Simulation summary

Crystal, Space group, Case, Theory, Remark, Result, experiment
layered hexagonal ScN, -, started as wurtzite, PBE, -, density 3.604 g/cm³; average nearest-neighbor distance 2.154 Å; cell parameter a 3.731 Å; c lattice constant 4.507 Å; closest interatomic contact involving scandium 2.154 Å, "ScN (cubic, Fm-3m): density 4.21 g/cm³ (theoretical density)"
Zn6S3SeTe2, P3m1, -1.6% biaxial strain in the (0001) plane, PBEsol, doubtful: the gap is so narrow that the bands may be inverted, effective mass of electrons 0.11 mₑ, -
HfTi2O5, Cm, +1.2% biaxial strain in the (001) plane, MACE-MPA-0 (machine-learned potential), -, mean atomic volume 12.4 Å3/atom, -
PtSnTe4, P2/m, -, SevenNet-0 (machine-learned potential), doubtful: it includes the strain energy of another functional's geometry, ΔHf -0.27 eV per atom, -
zinc-blende GaAs, F-43m, -1.5% uniaxial strain along [111], PBE, -, calculated smallest direct gap 0.161 eV, unstrained GaAs (F-43m): band gap 1.43 eV (bulk)
rocksalt NaBr, Fm-3m, -1.2% biaxial strain in the (001) plane, AM05, -, directional harmonic mean hole mass ⟨1/mh*⟩⁻¹ 1.013 mₑ; elastic strain energy 1.635 meV atom⁻¹; average in-plane stress (tensile positive) -0.573 GPa, -
high-temperature clinoenstatite (MgSiO3), -, "+1.5% biaxial strain in the (001) plane, other dimensions held", PBE, -, average nearest-neighbor distance 1.717 Å; minimum distance from Si to its nearest neighbors 1.614 Å; distance from silicon to the furthest atom in its first coordination sphere 1.683 Å, -
rhombohedral perovskite NbKO3, -, at 4 GPa, PW91, -, min. optical phonon freq. at Γ (imag. as negative) 186.4 cm⁻¹, -
SnMg8SiGe2, I4/mmm, -, LDA, -, min. optical phonon freq. at Γ (imag. as negative) 101.8 cm⁻¹, -
InGaCl2Br2, C2/m, -2% biaxial strain in the (100) plane, rev-vdW-DF2, -, elastic strain energy 3.882 meV atom⁻¹; average in-plane stress (tensile positive) -1.084 GPa, -
GaVAs2I2, Cm, -, vdW-DF-cx, -, density of states N(E) averaged over approximately EF ± 0.2 eV 0.467 states/eV per atom; degree of spin polarisation around EF 32.32 %; largest atomic spin magnetic moment 0.756 Bohr magnetons, -
rock-salt BaSe, Fm-3m, +2.4% uniaxial strain along [111], PBEsol, -, total (electronic + ionic) dielectric constant 14.0, unstrained BaSe (Fm-3m): static permittivity 10.7
GeTi2O6, C222, -, PBE+U, doubtful, directional harmonic mean hole mass ⟨1/mh*⟩⁻¹ 2.362 mₑ, -
NbTa2ZrN4, Cmmm, at 3 GPa, r2SCAN, -, cell parameter a 6.249 Å; b-axis length 8.857 Å; c lattice constant 3.148 Å; density 11.47 g/cm³; average nearest-neighbor distance 2.209 Å; minimum distance from N to its nearest neighbors 2.201 Å, -
NbP, Fm-3m, -, LDA, -, density of states N(E) averaged over approximately EF ± 0.2 eV 0.715 states/eV per atom; average Fermi velocity 6.819 10⁵ m/s; ΔE relative to I41md 409.9 meV atom⁻¹, -
PtRu2Pd3Si3, Amm2, -, PBE, -, density of states N(E) averaged over approximately EF ± 0.2 eV 0.572 states/eV per atom, -